DFT results

Formula  Space group  Functional  Formation enthalpy [eV/atom]
orthorhombic F$_8$Mg$_3$Zn  Immm, no. 71  DFT-PBEsol  -3.25